crystal & space group & case & theory & remark & substitution energy [eV] \\
\hline
CdPb$_{3}$Te$_{4}$ & Cmmm & Ag at the Pb position (site 2 of 2), 1-in-12 replacement & DFT (r2SCAN) & - & 1.41 \\
In3GaAl3P7 & R3m & Mg substituting for In (site 1 of 3), 1 in 9 & DFT (r2SCAN) & - & 0.20 \\
Cd$_{2}$O$_{5}$Zn$_{3}$ & R$\bar{3}$m & Mn at the Zn position (site 1 of 2), 1-in-12 replacement & r²SCAN+rVV10 & - & -0.75 \\
Ag$_{2}$CdSSe$_{3}$Sn & Cm & Te at the Se position (site 2 of 2), 1-in-12 replacement & DFT (PBEsol) & - & 0.37 \\
BaBiLi & P6$_{3}$/mmc & S at the Bi position, 1-in-8 replacement & r²SCAN+SOC & doubtful: it includes the strain energy of another functional's geometry & -0.65 \\
KNaPtTe2 & Cmc21 & Cl substituting for Te (7-fold site), 1 in 12 & r²SCAN+D3(BJ)-ATM & doubtful: it includes the strain energy of another functional's geometry & -0.11 \\
Si$_{3}$Ta$_{5}$ & Fmmm & Bi at the Si position (9-fold site), 1-in-12 replacement & DFT (PBEsol) & - & 5.03 \\
CaO$_{8}$Te$_{3}$ & C2/c & P at the O position (site 2 of 4), 1-in-16 replacement & DFT (LDA) & doubtful: it includes the strain energy of another functional's geometry & 4.62 \\
Mg$_{5}$O$_{6}$Zn & R32 & N at the O position (site 1 of 3), 1-in-24 replacement & MACE-MPA-0 (machine-learned potential) & - & 5.72 \\
CdInSbTe & R3m & Bi at the Sb position, 1-in-7 replacement & DFT (LDA) & doubtful: it includes the strain energy of another functional's geometry & 0.29 \\
As$_{3}$Ga$_{4}$In$_{3}$P$_{4}$ & R3m & Sn at the P position (next to 4 In), 1-in-12 replacement & DFT (r2SCAN) & - & 2.09 \\
Co$_{2}$Ni$_{3}$Pd$_{3}$ & Cm & Al at the Pd position (next to 4 Co, 5 Ni and 3 Pd), 1-in-9 replacement & DFT (r2SCAN) & - & -1.58 \\
GePd$_{4}$Pt$_{2}$Si$_{2}$ & P1 & Ni at the Pt position (3-fold site), 1-in-6 replacement & SevenNet-l3i5 (machine-learned potential) & - & 0.43 \\
Al$_{5}$InSb$_{6}$ & Pm & Se at the Sb position (site 6 of 6), 1-in-12 replacement & DFT (r2SCAN) & - & 0.21 \\
B$_{2}$Ca$_{3}$Ni$_{7}$ & C2/m & Co at the Ni position (12-fold site), 1-in-21 replacement & MACE-MPA-0 (machine-learned potential) & - & 0.41 \\
MoTa$_{3}$W$_{3}$ & R3m & Cr at the Mo position, 1-in-4 replacement & r²SCAN+rVV10 & - & 0.93 \\